First-principles data

Q: What does PBEsol give for the rutile vanadium(IV) oxide(100) surface (6.8 Å film)?
A: The average DOS within approximately ±0.2 eV of the Fermi level is 0.421 states/eV per atom, the spin polarization near E_F is 81.39 % and the largest single-site spin moment (m_max) is 1.418 μ_B.